Computed values

IrAu7 (Fm-3m, cubic); vdW-DF2; Poisson's ratio (Hill average): 0.433; longitudinal speed of sound in a polycrystal: 2.784 km/s; transverse speed of sound in a polycrystal: 0.956 km/s; elastic Debye temperature: 119.1 K
4H-SiC (P63mc), started as P63mc (form 1); DFT-PBEsol; formation energy: -0.3 eV/atom [measured: formation enthalpy -66.6 kJ/mol (4H)]
B7N3P3As (Imm2), at 8 GPa; hybrid DFT (HSE06); longest distance from P to its first shell of neighbours: 1.883 Å; change in volume: -3.253 %
As2SSe2 (C2/m, monoclinic); DFT (LDA) (remark: doubtful); onset of strong absorption (10 per μm): 1.073 eV